Computed values

crystal; symmetry; system; method; result
theta-TaN; P6̄m2; electron transport; HSE06 + SOC; "Seebeck coefficient at 600 K (doping 1e+18 per cm³) 28 μV/K; Seebeck coefficient at 600 K (doping 1e+19 per cm³) 13 μV/K; Seebeck coefficient at 600 K (doping 1e+20 per cm³) -92 μV/K; Seebeck coefficient at 600 K (doping 1e+21 per cm³) -75 μV/K"
BiSbTe2S; R3m; electrons; HSE06 + SOC; "Seebeck coefficient at 600 K (doping 1e+18 per cm³) -93 μV/K; Seebeck coefficient at 600 K (doping 1e+19 per cm³) -145 μV/K; Seebeck coefficient at 600 K (doping 1e+20 per cm³) -77 μV/K"